{"formula": "NbV2C3", "sg": "Immm", "xc": "WC", "calculated band gap [eV]": 0.00}
{"formula": "Ag3AuAs4O12", "sg": "C2", "xc": "PBE+D4", "calculated band gap [eV]": 1.15}